DFT results

crystal, symmetry, case, method, remark, electron band mass [m₀]
C18H4I4N4S4, P-1, at 2 GPa, r2SCAN+D3(BJ), doubtful, 1.15